Computed values

At the DFT (r2SCAN) level, Si on C's site near the interface of nitrided SiO2 on the polar faces of 4H-SiC (3.1 Å into the 4H-SiC from interface 2, the C face, (000-1), of 4H-SiC against nitrided SiO2, at a site bonded to 4 Si) (remark: one site in one model; shallow levels aren't counted) shows an equilibrium defect charge at E$_F$ − E$_V$ = 0, referenced to the 4H-SiC valence band of 1 e and a stable charge state for E$_F$ at the 4H-SiC conduction band minimum of -2 e.